Simulation summary

r2SCAN+SOC predicts that Hg2LiNaF6 (R-3) has a r2SCAN+SOC band gap of 2.41 eV.